{"compound": "MgPt5Sn", "space_group": "P4/mmm", "system": "neutral Pt-on-Mg antisite defect (PtMg), 28-atom supercell, referenced to the pure elements", "method": "PBEsol", "formation energy [eV]": 2.3}
{"compound": "PtAuPdCu3", "space_group": "I4/mmm", "method": "r²SCAN", "volume [Å³ per atom]": 14}
{"compound": "Sr2Pt2Al3", "space_group": "C2/m", "method": "OFR2", "density of states within about 0.2 eV of the Fermi level [states/eV per atom]": 0.410}
{"compound": "Sc3Cu", "space_group": "Immm", "system": "neutral Sc vacancy (VSc) (14-fold site), periodic cell with 36 atoms", "method": "PBEsol", "density of states within about 0.4 eV of the Fermi level [states/eV per atom]": 1.252}
{"compound": "ZrTi2In5", "space_group": "I4/mmm", "method": "r²SCAN+SOC", "density of states within about 0.4 eV of the Fermi level [states/eV per atom]": 0.517}
{"compound": "wolframite indium niobate", "system": "Si atom occupying an In lattice site (SiIn), substitution level 1/4", "method": "mTASK", "net spin moment of the cell [μB]": 1, "largest spin moment on one atom [μB]": 0.747}
{"compound": "SnPb5O8", "space_group": "P2/m", "method": "SevenNet-0 (machine-learned potential)", "bulk modulus [GPa]": 34}
{"compound": "Mg3MnSn2Br18", "space_group": "P-1", "method": "HSE06", "largest spin moment on one atom [μB]": 3.694}
{"compound": "Hf4ZrSe6Te4", "space_group": "P3m1", "method": "rVV10", "density of states within about 0.4 eV of the Fermi level [states/eV per atom]": 0.251}
{"compound": "V2Pd", "space_group": "P4/nmm", "method": "r²SCAN", "volume [Å³ per atom]": 14}
{"compound": "Cs4RuO4", "system": "(010)-oriented film, about 13 Å thick, orientation given in the ordered crystal's axes, with sulfur in place of the outermost oxygen", "method": "HSE06", "remark": "doubtful", "theoretical band gap [eV]": 0.3}
{"compound": "1T-hafnium diselenide", "space_group": "P-3m1", "method": "LDA", "mean electron effective mass [electron masses]": 0.42}
{"compound": "Mg4CdZnSe6", "space_group": "P2/m", "system": "neutral Se vacancy (VSe) (site 4 of 4), 24-atom supercell, referenced to the pure elements", "method": "r²SCAN", "remark": "doubtful", "formation energy [eV]": 4.2}
{"compound": "V6SnGe", "space_group": "Pm-3", "system": "Zn substituting for Ge, 1 in 4", "method": "vdW-DF3-opt1", "remark": "doubtful: it includes the strain energy of another functional's geometry", "substitution energy [eV]": 1.8}
{"compound": "NbW3Te8", "system": "ultrathin sheet", "method": "r²SCAN", "remark": "doubtful: the cell and its end members may not have kept one structure", "energy of mixing from WTe2 and NbTe2 as such sheets [meV/atom]": 5.413}
{"compound": "InGa6As7", "space_group": "Cm", "system": "P substituting for As (site 5 of 7), 1 in 21", "method": "optB86b-vdW", "theoretical gap between filled and empty levels [eV]": 0.025}
{"compound": "FeAlGe", "space_group": "I4mm", "system": "neutral Al-on-Fe antisite defect (AlFe), 27-atom supercell, referenced to the pure elements", "method": "r²SCAN", "formation energy [eV]": 2.4}
{"compound": "niobium monosulfide", "space_group": "P3m1", "system": "Ag atom occupying a Nb lattice site (AgNb), substitution level 1/18", "method": "r²SCAN", "density of states within about 0.4 eV of the Fermi level [states/eV per atom]": 0.544}
{"compound": "Cd4HgS4Se", "space_group": "P1", "system": "Sb atom occupying a S lattice site (SbS) (site 4 of 4), substitution level 1/16", "method": "HSE06", "remark": "doubtful", "net spin moment of the cell [μB]": 1}
{"compound": "Ba2SrZr2PbO9", "space_group": "P-3m1", "method": "SCAN", "formation energy [eV per atom]": -3.1}
{"compound": "Hf5Ti3C2N4", "space_group": "P1", "method": "HSE06", "remark": "doubtful: it includes the strain energy of another functional's geometry", "formation energy [eV per atom]": -1.3}
{"compound": "pyrite-type iron(II) fluoride", "method": "r²SCAN", "lattice constant a [Å]": 5.092}
{"compound": "tetragonal diplatinum silicide", "system": "Zn atom occupying a Pt lattice site (ZnPt), 6.25% Zn doping", "method": "PBEsol", "density of states within about 0.4 eV of the Fermi level [states/eV per atom]": 0.317}
{"compound": "IrCoGe2", "space_group": "P4/mmm", "system": "(110) surface, 8.2 Å film", "method": "PBEsol", "work function [eV]": 4.8}